[HSE06] In2Cd3Si3O12 [Ia-3d]: calculated smallest valence-to-conduction band separation at the same k-point = 3.92 eV, D_calc = 6.04 g/cm³, decomposition energy ΔE_d (compound minus competing phases) = 16 meV atom⁻¹